Calculated properties

We ran CCSD(T)//ωB97X-D3(BJ) on the gas-phase dissociative ionization e⁻ + AlCl3(SMe2) → AlCl3 + Me2S⁺ + 2 e⁻ (remark: not checked against measurements) and found that its reaction threshold energy from thermochemistry at 0 K is 9.89 eV. When the gas-phase dissociative electron attachment e⁻ + W(NtBu)(NMe2) → W(NtBu)⁻ + NMe2 is calculated with ωB97M-V//ωB97X-D3(BJ) (remark: not checked against measurements; a ground state's spin is unsure), the reaction threshold energy from thermochemistry at 0 K is 2.77 eV.